Computed values

Formula & System & Theory & Remark & Result \\
\hline
gaseous GeF(NH2)3 & name: triaminofluorogermane & ωB97M-V without VV10//ωB97X-D3(BJ) & - & dipole moment μ 0.41 D \\
an isolated pair of neutral Si and S atoms & lowest electronic state found, positive if the S end is positive & scalar-relativistic r2SCAN & - & dipole moment function μ(R) at R = 0.125 Å 1.10 D; dipole moment function μ(R) at R = 0.15 Å 1.15 D; dipole moment function μ(R) at R = 0.2 Å 1.27 D; dipole moment function μ(R) at R = 0.25 Å 1.28 D; dipole moment function μ(R) at R = 0.3 Å 0.92 D; dipole moment function μ(R) at R = 0.35 Å 0.02 D \\
gaseous (CH2SiH2)2 & name: 1,3-disilacyclobutane & ωB97M-V without VV10//ωB97X-D3(BJ) & - & dipole moment μ 0.39 D; mean static electronic polarisability 11.3 Å^3 \\
gaseous Zr(CH3)F3 & - & ωB97X-D3(BJ) & - & μ 1.11 D \\
gaseous InCl(NMe2)2 & - & PBE0-D3(BJ) & a structure keeps a stray imaginary mode & μ 2.93 D; HOMO level -6.00 eV; calculated HOMO-LUMO energy gap 4.76 eV; zero-point vibrational energy 429.1 kJ/mol; S° at T = 298 K 476 J/(mol K); ω of the strongest IR band (harmonic) 2969 cm^-1 \\
gaseous Ru(SiH3)2(dmbd)(CO)2 & dmbd: 2,3-dimethylbutadiene & ωB97X-D3(BJ) & - & μ 4.96 D \\
gaseous SiHBr3 & - & PBE0-D3(BJ) & - & μ 0.62 D; HOMO level -8.55 eV; calculated HOMO-LUMO energy gap 7.35 eV; zero-point vibrational energy 32.9 kJ/mol; S° at T = 298 K 348 J/(mol K); ω of the strongest IR band (harmonic) 764 cm^-1 \\
gaseous TeO2F2 & name: difluorodioxotellurium & ωB97M-V without VV10//ωB97X-D3(BJ) & - & dipole moment μ 0.41 D \\
Be–Cr pair (neutral atoms, isolated) & for the lowest state found, signed by the polarity of the chromium end & scalar-relativistic r2SCAN & - & dipole moment function μ(R) at R = 0.3 Å 2.15 D; dipole moment function μ(R) at R = 0.35 Å 2.16 D; dipole moment function μ(R) at R = 0.4 Å 2.14 D; dipole moment function μ(R) at R = 0.45 Å 2.17 D; dipole moment function μ(R) at R = 0.5 Å 2.27 D; dipole moment function μ(R) at R = 0.6 Å 2.57 D \\
gaseous TeH(OMe) & - & PBE0-D3(BJ) & - & μ 1.19 D; HOMO level -6.37 eV; calculated HOMO-LUMO energy gap 4.61 eV; zero-point vibrational energy 126.1 kJ/mol; S° at T = 298 K 310 J/(mol K); ω of the strongest IR band (harmonic) 1083 cm^-1 \\
gaseous B(OH)2 & name: dihydroxoboron & ωB97M-V without VV10//ωB97X-D3(BJ) & - & dipole moment μ 1.58 D \\
Sb–Pt pair (neutral atoms, isolated) & for the lowest state found, signed by the polarity of the platinum end & scalar-relativistic r2SCAN & - & dipole moment function μ(R) at R = 0.9 Å -2.43 D; dipole moment function μ(R) at R = 1 Å -1.66 D; dipole moment function μ(R) at R = 1.1 Å -0.82 D; dipole moment function μ(R) at R = 1.2 Å -1.80 D; dipole moment function μ(R) at R = 1.3 Å -1.29 D; dipole moment function μ(R) at R = 1.4 Å -0.85 D \\
an isolated pair of neutral Si and I atoms & lowest electronic state found, positive if the I end is positive & scalar-relativistic r2SCAN & - & dipole moment function μ(R) at R = 0.25 Å 4.40 D; dipole moment function μ(R) at R = 0.3 Å 4.14 D; dipole moment function μ(R) at R = 0.35 Å 3.11 D; dipole moment function μ(R) at R = 0.4 Å -2.85 D; dipole moment function μ(R) at R = 0.45 Å -1.87 D; dipole moment function μ(R) at R = 0.5 Å -1.09 D \\
Ti–Rb pair (neutral atoms, isolated) & for the lowest state found, signed by the polarity of the rubidium end & scalar-relativistic r2SCAN & - & dipole moment function μ(R) at R = 0.6 Å 2.71 D; dipole moment function μ(R) at R = 0.7 Å 2.16 D; dipole moment function μ(R) at R = 0.8 Å 1.63 D; dipole moment function μ(R) at R = 0.9 Å 0.87 D; dipole moment function μ(R) at R = 1 Å 0.43 D; dipole moment function μ(R) at R = 1.1 Å -0.04 D \\
an isolated pair of neutral O and Sr atoms & lowest electronic state found, positive if the Sr end is positive & scalar-relativistic r2SCAN & - & dipole moment function μ(R) at R = 1.6 Å 5.63 D \\
gaseous Ru(EtCp)F & - & ωB97X-D3(BJ) & - & μ 3.75 D \\
gaseous [B(iBu)3]2 & - & PBE0-D3(BJ) & - & μ 0.29 D; HOMO level -7.81 eV; calculated HOMO-LUMO energy gap 7.40 eV; zero-point vibrational energy 1942.2 kJ/mol; S° at T = 298 K 910 J/(mol K); ω of the strongest IR band (harmonic) 3113 cm^-1 \\
gaseous PO2H & name: hydridodioxophosphorus & ωB97M-V without VV10//ωB97X-D3(BJ) & - & dipole moment μ 2.66 D \\
gaseous IrOF4 & name: tetrafluorooxoiridium & ωB97M-V without VV10//ωB97X-D3(BJ) & - & dipole moment μ 0.87 D \\
gaseous ReF6 & name: rhenium hexafluoride & ωB97M-V without VV10//ωB97X-D3(BJ) & - & dipole moment μ 0.00 D \\
gaseous FeO(OH)2 & name: dihydroxooxoiron & ωB97M-V without VV10//ωB97X-D3(BJ) & - & dipole moment μ 0.15 D \\
gaseous InCl(NEt2) & name: chloro(diethylamido)indium & ωB97M-V without VV10//ωB97X-D3(BJ) & - & dipole moment μ 4.23 D \\
gaseous PCl2(SMe) & name: dichloro(methanethiolato)phosphine & ωB97M-V without VV10//ωB97X-D3(BJ) & - & dipole moment μ 1.65 D \\
gaseous Al(CH3CH(CH2)CH3)2I & - & PBE0-D3(BJ) & - & molecular dipole moment 2.09 D; HOMO energy -7.10 eV; calculated HOMO–LUMO energy gap 6.19 eV; ZPE 638.5 kJ/mol; standard-state entropy at 298 K 516 J/(mol K) \\